With HSE06 ΔSCF on r2SCAN geometries, we obtain for an O atom (neighbours Zn at 1.89 Å (which has 4 O), In at 2.04 Å (4 O), In at 2.20 Å (6 O)) in amorphous In-Ga-Zn oxide (In:Ga:Zn = 2:3:1) (defect-free, quenched sample 3) (remark: not checked against measurements; a learned potential made the glass) a core-level O 1s binding-energy shift (relative to its element's mean in the defect-free film) of -0.83 eV.
Calculations on Ti-site Pd (PdTi) in antiferrodistortive SrTiO3 (charge 0, atom: O with 1 Ti at 1.94 Å, 1 Pd at 1.98 Å and 4 Sr at 2.65 to 2.86 Å, 2.0 Å from the defect) with r2SCAN ΔSCF (remark: such values missed their lab check) yield a core-level O 1s binding-energy shift (relative to the same site in the perfect crystal) of 0.28 eV, a core-level O 1s binding-energy shift (relative to the mean over O's sites in the perfect crystal) of 0.27 eV, an initial-state part of the O 1s shift (relative to the same site in the perfect crystal) of 0.48 eV and a final-state (screening) part of the O 1s shift (relative to the same site in the perfect crystal) of -0.20 eV.
With r2SCAN ΔSCF, we obtain for F on O's site next to a vacancy of O in α-quartz GeO2 (P3121) (charge -1, atom: O with 2 Ge at 1.73 to 1.82 Å, 2.8 Å from the defect) (remark: such values missed their lab check) a core-level O 1s binding-energy shift (relative to the perfect crystal) of -1.28 eV, an initial-state part of the O 1s shift (relative to the perfect crystal) of -1.10 eV and a final-state (screening) part of the O 1s shift (relative to the perfect crystal) of -0.18 eV.
Calculations on an O atom (of a hydroxyl; neighbours Ga at 1.89 Å (which has 4 O), Zn at 2.14 Å (5 O), In at 2.27 Å (5 O); H at 1.005 and 2.28 Å; 1.0 Å from the defect) at two interstitial H from a split H2 (charge 0; as one H on metal and a hydroxyl; the metals nearest to either H are Zn at 1.7 Å, Zn at 1.8 Å, Ga at 2.3 Å, Zn at 2.5 Å and In at 2.7 Å) in amorphous phase of In-Ga-Zn-O with 1:3:6 cation stoichiometry with r2SCAN ΔSCF (remark: a learned potential made the glass) yield a core-level O 1s binding-energy shift (relative to its element's mean in the defect-free film) of 1.79 eV.
With HSE06 ΔSCF on r2SCAN geometries, we obtain for an O atom (of a hydroxyl; neighbours Ga at 1.95 Å (which has 4 O), Zn at 2.23 Å (5 O), In at 2.42 Å (5 O); H at 0.984 Å; 0.98 Å from the defect) at an O vacancy holding two H (charge +2; as one H on metal and a hydroxyl; the missing O was bonded to 1 In, 1 Ga and 1 Zn; nearest metals Ga at 2.0 Å, In at 2.2 Å, Zn at 2.2 Å, Ga at 3.2 Å and Ga at 3.8 Å) in amorphous In-Ga-Zn oxide (In:Ga:Zn = 1:4:1) (remark: a learned potential made the glass; without the cell's charged background, about 0.2 eV higher per unit of positive charge) a core-level O 1s binding-energy shift (relative to its element's mean in the defect-free film) of 1.48 eV.
Calculations on an O atom (bonded to 3 W at 2.01 to 2.19 Å; 3.2 Å from the defect's centre; 1.1 Å outside the electrode's outer plane) at La on Hf's site (2.7 Å into the monoclinic HfO2(010) from the electrode's outer plane) in a stack of W(110)/m-HfO2(010)/W(110) stack with 5.6 extra O atoms per nm² with LAK ΔSCF on r2SCAN geometries (remark: atoms' shifts narrowly missed their lab check; one small model of the interface; includes a wider rearrangement of the stack; atoms move off their sites) yield a core-level O 1s binding-energy shift (relative to the same atom without the defect) of 0.22 eV.
Calculations on a Si–Sr defect pair (SiLa–SrLa) in hexagonal La2O3 (No. 164) (charge 0, atom: O with 1 Si at 1.65 Å, 2 La at 2.62 to 2.63 Å and 1 Sr at 2.90 Å, 1.6 Å from the defect) with PBEsol ΔSCF on r2SCAN geometries (remark: such values missed their lab check) yield a core-level O 1s binding-energy shift (relative to the same site in the perfect crystal) of 0.88 eV and a core-level O 1s binding-energy shift (relative to the mean over O's sites in the perfect crystal) of 1.01 eV.
Calculations on an O atom (neighbours Ga at 1.87 Å (which has 4 O), Zn at 2.00 Å (4 O), Zn at 2.07 Å (4 O), Zn at 2.15 Å (4 O); 3.15 Å from the defect) at an O vacancy (charge +2; the missing O was bonded to 1 In, 1 Ga and 2 Zn; nearest metals Zn at 2.6 Å, In at 2.6 Å, Ga at 2.7 Å, Zn at 2.8 Å and Ga at 3.2 Å) in amorphous phase of In-Ga-Zn-O with 1:1:4 cation stoichiometry with HSE06 ΔSCF on r2SCAN geometries (remark: not checked against measurements; a learned potential made the glass; without the cell's charged background, about 0.2 eV higher per unit of positive charge) yield a core-level O 1s binding-energy shift (relative to its element's mean in the defect-free film) of 0.74 eV.
With PBEsol ΔSCF on r2SCAN+rVV10 geometries, we obtain for an O atom (bonded to Si and Ge of the surface) of reacted RuO4 (split into O2Ru (on Ge and Si), O (on Si) and O (on Ge and Si)) on Si0.5Ge0.5(100), with OH on each dimer's Si and H on its Ge, on alternate sides of the row (coverage 0.82 per nm²) (remark: not checked against measurements; one random arrangement of the alloy; other products may be lower) a core-level O 1s binding-energy shift (relative to O bonded to Ru in gaseous RuO4) of -4.43 eV.
With HSE06 ΔSCF on r2SCAN+rVV10 geometries, we obtain for an O atom (in C8H19HfO3; bonded to C and Hf) of the adsorbed product of the step O-Hf(OtBu)3* + H2O → O-Hf(OH)(OtBu)2* + tBuOH (earlier: Hf(OtBu)4 binds at O-H and loses OtBu as tBuOH) on hydroxyl-covered monoclinic HfO2(-111) with OH densities of 2.3 nm⁻² (terminal) and 2.3 nm⁻² (bridging) (coverage 0.76 per nm²) (remark: not checked against measurements; the product may have lower forms) a core-level O 1s binding-energy shift (relative to O bonded to C and Hf in gaseous Hf(OtBu)4) of 0.06 eV.
Calculations on an O atom (of a hydroxyl; neighbours Ga at 1.92 Å (which has 4 O), Ga at 2.17 Å (5 O); H at 0.974 Å; 0.97 Å from the defect) at interstitial H (charge -1; as a hydroxyl; nearest metals Ga at 2.5 Å, Ga at 2.8 Å, Ga at 2.8 Å, Ga at 2.8 Å and Zn at 3.2 Å) in a-Ga-Zn-O (cation ratio Ga:Zn = 5:1) with r2SCAN ΔSCF (remark: a learned potential made the glass; metals trap two of the electrons; without the cell's charged background, about 0.2 eV higher per unit of positive charge) yield a core-level O 1s binding-energy shift (relative to its element's mean in the defect-free film) of 0.97 eV.
Calculations on an O atom (bonded to Ti of the surface; accepting an H bond from O) of reacted H2O2 (split into O (on Ti) and H2O (with no bond to the surface)) on TiN(111), with a full layer of NH in the places of the next N (coverage 1.08 per nm²) with PBEsol ΔSCF on r2SCAN+rVV10 geometries (remark: not checked against measurements; an idealized termination; other products may be lower) yield a core-level O 1s binding-energy shift (relative to O bonded to H and O in gaseous H2O2, after adding the adsorbate-free surface's work function) of -8.95 eV.
Calculations on an O atom (of a hydroxyl; neighbours Zn at 1.89 Å (which has 4 O), Zn at 1.98 Å (4 O); H at 0.970 Å; 0.97 Å from the defect) at interstitial H (charge -1; as a hydroxyl; nearest metals Zn at 2.4 Å, Zn at 2.4 Å, Zn at 2.6 Å, Zn at 2.7 Å and Zn at 3.2 Å) in a-Ga-Zn-O (cation ratio Ga:Zn = 1:1) with HSE06 ΔSCF on r2SCAN geometries (remark: a learned potential made the glass; metals trap two of the electrons; includes a lasting rearrangement of the glass; without the cell's charged background, about 0.2 eV higher per unit of positive charge) yield a core-level O 1s binding-energy shift (relative to its element's mean in the defect-free film) of 0.71 eV.
With r2SCAN ΔSCF on HSE06 geometries, we obtain for an O atom (bonded to 3 Al at 1.74 to 1.96 Å; 2.8 Å from the defect's centre; 2.2 Å into the amorphous Al2O3 from the interface) at an O vacancy with added S (charge 0; 0.1 Å into the amorphous Al2O3 from the interface) in a stack of amorphous Al2O3 on amorphous InGaZn4O7 (remark: atoms' shifts narrowly missed their lab check; one small model of the interface; includes a wider rearrangement of the stack) a core-level O 1s binding-energy shift (relative to the mean line inside the amorphous Al2O3 without the defect) of -0.77 eV.
Calculations on an O atom (bonded to 3 Al at 1.77 to 1.85 Å; 2.0 Å from the defect's centre; 1.6 Å into the amorphous Al2O3 from the interface) at an O vacancy with added 2 H (charge +2; 3.0 Å into the amorphous Al2O3 from the interface) in a stack of amorphous Al2O3 on amorphous SiO2 with PBEsol ΔSCF on HSE06 geometries (remark: atoms' shifts narrowly missed their lab check; one small model of the interface) yield a core-level O 1s binding-energy shift (relative to the mean line inside the amorphous Al2O3 without the defect) of 1.57 eV, an initial-state part of the O 1s shift (relative to the mean line inside the amorphous Al2O3 without the defect) of 1.51 eV and a final-state (screening) part of the O 1s shift (relative to the mean line inside the amorphous Al2O3 without the defect) of 0.06 eV.
With r2SCAN ΔSCF on r2SCAN+rVV10 geometries, we obtain for an O atom (in C5HF6O2; bonded to C, and to Mg of the surface; accepting an H bond from O; one of 2 alike) of reacted hexafluoroacetylacetone (enol) (split into C5HF6O2 (on Mg) and H (on O)) on MgO(100) (clean surface) (coverage 0.71 per nm²) (remark: not checked against measurements; other products may be lower; less sure, as electrons probably drifted into a level that the hole pulls down) a core-level O 1s binding-energy shift (relative to O bonded to C in gaseous Hhfac) of -2.49 eV and a final-state (screening) part of the O 1s shift (relative to O bonded to C in gaseous Hhfac) of -1.18 eV.
Calculations on an O atom (of a hydroxyl; neighbours Zn at 1.98 Å (which has 4 O), In at 2.31 Å (5 O), In at 2.49 Å (5 O); H at 0.978 Å; 0.98 Å from the defect) at interstitial H (charge -1; as a hydroxyl; nearest metals Zn at 2.4 Å, In at 2.5 Å, Zn at 2.7 Å, In at 2.9 Å and In at 3.0 Å) in amorphous phase of In-Ga-Zn-O with 2:1:2 cation stoichiometry with r2SCAN ΔSCF (remark: a learned potential made the glass; it may ionize in a larger cell; metals trap two of the electrons, and in HSE06 such forms are almost never as stable as charge +1; without the cell's charged background, about 0.2 eV higher per unit of positive charge) yield a core-level O 1s binding-energy shift (relative to its element's mean in the defect-free film) of 0.95 eV.
With r2SCAN ΔSCF on HSE06 geometries, we obtain for an O atom (bonded to 2 Si at 1.64 Å with an angle of 123°; 2.6 Å from the defect's centre; 1.7 Å into the amorphous SiO2 from the interface at the C face (000-1) of 4H-SiC) at an O vacancy (charge 0; 4.3 Å into the amorphous SiO2 from the interface at the C face (000-1) of 4H-SiC) in a stack of SiO2 on 4H-SiC(0001) and (000-1) (remark: atoms' shifts narrowly missed their lab check; one small model of the interface) a core-level O 1s binding-energy shift (relative to the mean line inside the amorphous SiO2 without the defect) of -0.31 eV.
With HSE06 ΔSCF, we obtain for an O atom (bonded to 3 Hf at 2.06 to 2.12 Å; 2.8 Å from the defect's centre; 2.4 Å into the amorphous HfO2 from the SiO2/HfO2 interface nearest the channel's upper face) at an O vacancy (charge +2; 2.9 Å into the amorphous HfO2 from the SiO2/HfO2 interface nearest the channel's upper face) in a stack of HfO2-on-SiO2 dielectric stack on the (110) surface of silicon (remark: atoms' shifts narrowly missed their lab check; one small model of the interface; atoms move off their sites; the defect has rebonded away from its first site) a core-level O 1s binding-energy shift (relative to the same atom without the defect) of 1.32 eV.
With PBEsol ΔSCF on r2SCAN geometries, we obtain for an O atom (bonded to 2 Hf at 2.03 to 2.16 Å and 1 Zr at 2.05 Å; 2.9 Å from the defect's centre; 4.2 Å into the orthorhombic Hf0.5Zr0.5O2 from the electrode's outer plane that the polarization points away from) at Al on Zr's site (3.1 Å into the orthorhombic Hf0.5Zr0.5O2 from the electrode's outer plane that the polarization points away from) in a stack of orthorhombic Hf0.5Zr0.5O2 capacitor with TiN(111) electrodes and an excess of 5.6 oxygen atoms per nm² (remark: atoms' shifts narrowly missed their lab check; one small model of the interface; the oxide has a head-to-head domain wall; the shift's zero is unsure by a few tenths of an eV) a core-level O 1s binding-energy shift (relative to the mean line 3 to 5.5 Å from the metal in the orthorhombic Hf0.5Zr0.5O2 without the defect) of -0.55 eV, an initial-state part of the O 1s shift (relative to the mean line 3 to 5.5 Å from the metal in the orthorhombic Hf0.5Zr0.5O2 without the defect) of -0.64 eV and a final-state (screening) part of the O 1s shift (relative to the mean line 3 to 5.5 Å from the metal in the orthorhombic Hf0.5Zr0.5O2 without the defect) of 0.09 eV.
With r2SCAN ΔSCF on r2SCAN+rVV10 geometries, we obtain for an O atom (bonded to C, and to Ge of the surface) of intact adsorbed CF3COOH on p(2×2) asymmetric-dimer reconstruction of clean Ge(100) (coverage 0.78 per nm²) (remark: not checked against measurements) a core-level O 1s binding-energy shift (relative to O bonded to C in gaseous CF3COOH) of -3.77 eV, an initial-state part of the O 1s shift (relative to O bonded to C in gaseous CF3COOH) of -0.58 eV and a final-state (screening) part of the O 1s shift (relative to O bonded to C in gaseous CF3COOH) of -3.19 eV.
With LAK ΔSCF on r2SCAN geometries, we obtain for the O atom (of those within 4 Å) whose 1s level changes most at an O vacancy holding one H (charge -1; with two electrons trapped on metals) in low-density amorphous InGaZnO4 (5.24 g/cm³) (remark: not checked against measurements; a learned potential made the glass; without the cell's charged background, about 0.2 eV higher per unit of positive charge; some sites may ionize in a larger cell; some sites include a lasting rearrangement of the glass; most sites are probably less stable than at charge +1) a core-level O 1s binding-energy shift (relative to its element's mean in the defect-free film, mean over 30 sites) of -0.23 eV, a core-level O 1s binding-energy shift (relative to its element's mean in the defect-free film, lowest of 30 sites) of -1.03 eV, a core-level O 1s binding-energy shift (relative to its element's mean in the defect-free film, highest of 30 sites) of 0.79 eV, a core-level O 1s binding-energy shift (relative to its element's mean in the defect-free film, mean over the 3 sites where it's bonded to 1 Ga and 2 Zn) of 0.11 eV and a core-level O 1s binding-energy shift (relative to its element's mean in the defect-free film, mean over the 4 sites where it's bonded to 2 In and 1 Ga) of -0.13 eV.
With HSE06 ΔSCF, we obtain for an added O atom (bonded to 1 H at 0.96 Å and 1 Si at 1.63 Å with an angle of 113°; 1.9 Å into the amorphous SiO2 from the interface) at a Si dangling bond (backed by two O and one Si) with added OH (charge 0; 1.6 Å into the amorphous SiO2 from the interface) in a stack of SiO2 on Si(110) (remark: atoms' shifts narrowly missed their lab check; one small model of the interface) a core-level O 1s binding-energy shift (relative to the mean line inside the amorphous SiO2 without the defect) of -0.57 eV.
With PBEsol ΔSCF on r2SCAN+rVV10 geometries, we obtain for an O atom (in C8H10O2Ru; bonded to C; the higher in binding energy of 2 such) of the adsorbed product of the step Ru(dmbd)(CO)3 → Ru(dmbd)(CO)2* + CO* (dmbd = 2,3-dimethylbutadiene) on Pt(111)-(2×2) with 0.25 ML of O in fcc sites (coverage 0.94 per nm²) (remark: not checked against measurements; the program warned about the relaxation's electronic state; the product may have lower forms) a core-level O 1s binding-energy shift (relative to O bonded to C in gaseous Ru(dmbd)(CO)3, after adding the adsorbate-free surface's work function) of -1.89 eV.
Calculations on an O atom (neighbours Ga at 1.88 Å (which has 4 O), Ga at 1.88 Å (5 O), In at 2.20 Å (5 O); 2.26 Å from the defect) at an O vacancy (charge +2; the missing O was bonded to 2 In and 2 Ga; nearest metals In at 2.0 Å, Ga at 2.3 Å, Ga at 2.4 Å, In at 2.5 Å and In at 3.5 Å) in a-In-Ga-O (cation ratio In:Ga = 1:2) with r2SCAN ΔSCF (remark: not checked against measurements; a learned potential made the glass; without the cell's charged background, about 0.2 eV higher per unit of positive charge) yield a core-level O 1s binding-energy shift (relative to its element's mean in the defect-free film) of 0.19 eV.
Calculations on an O atom (bonded to 3 Zr at 1.97 to 2.60 Å; 1.5 Å from the defect's centre; 2.1 Å into the amorphous ZrO2 from the interface) at an O vacancy (charge 0; 2.8 Å into the amorphous ZrO2 from the interface) in a stack of amorphous ZrO2 on amorphous SiO2 with PBEsol ΔSCF on HSE06 geometries (remark: atoms' shifts narrowly missed their lab check; one small model of the interface; includes a wider rearrangement of the stack; atoms move off their sites) yield a core-level O 1s binding-energy shift (relative to the same atom without the defect) of -0.49 eV, an initial-state part of the O 1s shift (relative to the same atom without the defect) of -0.29 eV and a final-state (screening) part of the O 1s shift (relative to the same atom without the defect) of -0.20 eV.
Calculations on an O atom (bonded to H and C; donating an H bond to O) of intact adsorbed HCOOH on bare wurtzite ZnO(10-10) (coverage 0.75 per nm²) with r2SCAN ΔSCF on r2SCAN+rVV10 geometries (remark: not checked against measurements; at best metastable, as a reacted form is lower) yield a core-level O 1s binding-energy shift (relative to O bonded to H and C in gaseous HCOOH) of -2.82 eV, an initial-state part of the O 1s shift (relative to O bonded to H and C in gaseous HCOOH) of -0.55 eV and a final-state (screening) part of the O 1s shift (relative to O bonded to H and C in gaseous HCOOH) of -2.27 eV.
With PBEsol ΔSCF on HSE06 geometries, we obtain for an O atom (bonded to 3 Al at 1.79 to 1.83 Å; 3.2 Å from the defect's centre; 2.9 Å into the amorphous Al2O3 from the interface at the Ga face (0001) of Al0.25Ga0.75N) at a Ga dangling bond (backed by three N) with added F (charge 0; 0.2 Å into the Al0.25Ga0.75N from the interface at the Ga face (0001) of Al0.25Ga0.75N) in a stack of Al2O3 on Al0.25Ga0.75N(0001) (remark: atoms' shifts narrowly missed their lab check; one small model of the interface; the glass has partly ordered) a core-level O 1s binding-energy shift (relative to the mean line inside the amorphous Al2O3 without the defect) of 0.01 eV, an initial-state part of the O 1s shift (relative to the mean line inside the amorphous Al2O3 without the defect) of -0.14 eV and a final-state (screening) part of the O 1s shift (relative to the mean line inside the amorphous Al2O3 without the defect) of 0.15 eV.
Calculations on an O atom (neighbours Ga at 1.85 Å (which has 4 O), Zn at 1.93 Å (4 O), Zn at 1.98 Å (4 O); 2.48 Å from the defect) at an O vacancy holding one H (charge -1; as H on metal; the missing O was bonded to 2 In and 1 Ga; nearest metals In at 1.9 Å, Ga at 1.9 Å, In at 2.4 Å, Zn at 2.6 Å and Zn at 3.3 Å) in amorphous phase of In-Ga-Zn-O with 2:1:3 cation stoichiometry with LAK ΔSCF on r2SCAN geometries (remark: not checked against measurements; a learned potential made the glass; it may ionize in a larger cell; metals trap two of the electrons, and in HSE06 such forms are almost never as stable as charge +1; without the cell's charged background, about 0.2 eV higher per unit of positive charge) yield a core-level O 1s binding-energy shift (relative to its element's mean in the defect-free film) of -0.09 eV.
With LAK ΔSCF on r2SCAN geometries, we obtain for an O atom (neighbours Zn at 1.93 Å (which has 3 O), Zn at 1.94 Å (4 O), Zn at 2.01 Å (4 O), Zn at 2.13 Å (4 O); 1.95 Å from the defect) at an O vacancy (charge +2; the missing O was bonded to 4 Zn; nearest metals Zn at 2.1 Å, Zn at 2.4 Å, Zn at 2.5 Å, Zn at 3.1 Å and Zn at 3.2 Å) in a-In-Zn-O (cation ratio In:Zn = 1:5) (remark: not checked against measurements; a learned potential made the glass; includes a lasting rearrangement of the glass; without the cell's charged background, about 0.2 eV higher per unit of positive charge) a core-level O 1s binding-energy shift (relative to its element's mean in the defect-free film) of 0.90 eV.
With r2SCAN ΔSCF on r2SCAN+rVV10 geometries, we obtain for an O atom (in C4H10AlO; bonded to C and Al; accepting an H bond from O) of the adsorbed product of the step O-H* + AlMe2(OiPr) → O-AlMe(OiPr)* + CH4 on amorphous Ta2O5 with 4.7 OH groups/nm² (coverage 0.79 per nm²) (remark: not checked against measurements; one small patch, and a learned potential made the glass; the surface is metastable, as it has a lower form; the product may have lower forms) a core-level O 1s binding-energy shift (relative to O bonded to C and Al in gaseous AlMe2(OiPr)) of -1.13 eV, an initial-state part of the O 1s shift (relative to O bonded to C and Al in gaseous AlMe2(OiPr)) of -0.14 eV and a final-state (screening) part of the O 1s shift (relative to O bonded to C and Al in gaseous AlMe2(OiPr)) of -0.99 eV.
With HSE06 ΔSCF on r2SCAN geometries, we obtain for an O atom (neighbours Zn at 1.95 Å (which has 4 O), Ga at 1.95 Å (5 O), Ga at 2.02 Å (5 O), Zn at 2.03 Å (4 O)) in amorphous phase of In-Ga-Zn-O with 1:2:1 cation stoichiometry (defect-free, quenched sample 8) (remark: not checked against measurements; a learned potential made the glass) a core-level O 1s binding-energy shift (relative to its element's mean in the defect-free film) of 0.76 eV.